First-principles data

With r2SCAN+rVV10, we obtain for HfSiS(001)/ZnGeP2(100) a shortest distance across of 2.15 Å and an interface dipole of -0.109 eV. With r2SCAN+rVV10, we obtain for CuInS2(101)/RuAs2(001) a work of separation of 1.27 J/m², a shortest distance across of 2.27 Å and an interface dipole of 0.471 eV. With r2SCAN+rVV10, we obtain for Cu(110)/YCuO2(10-10) (remark: this method failed a lab check: work of separation) a work of separation of 1.29 J/m². With r2SCAN+rVV10, we obtain for Cs2S(001)/CaSe(100) a work of separation of 0.363 J/m², a shortest distance across of 2.79 Å and an interface dipole of -1.33 eV. Calculations on the Si(111)–Tl interface with r2SCAN with HSE06 band edges yield an electron barrier of 0.739 eV and a hole barrier of 0.380 eV. With r2SCAN+rVV10, we obtain for Fm-3m Ni(100) on P-421c Pd4Se(001), fit 2 a work of separation of 3.92 J/m², a shortest distance across of 2.48 Å and a contact potential of 0.419 eV. Calculations on Fm-3m TiN(100) on C2/m Ga2O3(100) with r2SCAN+rVV10 yield a shortest distance across of 2.09 Å and an interface dipole of -1.06 eV. Calculations on P63mc ZnO(11-20) on P2/c Lu2WO6(100) with r2SCAN+rVV10 yield a work of separation of 1.47 J/m², a shortest distance across of 2.03 Å and an interface dipole of 1.16 eV. Calculations on the AlxGa1−xAs (x = 0.125)/AlxGa1−xAs (x = 0.625) heterojunction, strained to GaAs (110) with HSE06 + spin-orbit coupling yield an electron barrier from the first layer into the second of 0.225 eV, a hole barrier from the first layer into the second of 0.287 eV, a calculated first layer's gap of 1.44 eV and a calculated second layer's gap of 1.95 eV. Calculations on LaLuO3(100) on a NaInS2(10-14) substrate with r2SCAN+rVV10 with HSE06 band edges yield a valence offset (film less substrate) of -1.04 eV and a conduction offset (film less substrate) of 2.71 eV. Calculations on R-3m SrZrN2(10-14) on P42/mnm MnF2(110) with r2SCAN+rVV10 yield a work of separation of 1.34 J/m², a shortest distance across of 2.10 Å and an interface dipole of -2.93 eV. Calculations on the LaGaO3(100)/Fe(110) interface with r2SCAN+rVV10 yield a spacing of 1.33 Å.